DFT results

r2SCAN gives the boron-arsenic pair (B_Si–As_Si) in α-quartz silica in P3_221 (defect charge 0, C1 point symmetry) (remark: the structure may be metastable in r2SCAN) a mean distance from B to 3 O neighbours (for the defect's B) of 1.419 Å and a net spin moment of 0 μB. r2SCAN gives the sodium-boron pair (Na_Mg–B_Mg) in magnesium oxide (MgO) in Fm-3m (Cs-symmetric defect, net charge 0) a mean distance from B to 3 O neighbours (for the defect's B) of 1.408 Å, a mean distance from Na to 3 O neighbours (for the defect's Na) of 2.163 Å and a net spin moment of 0 μB.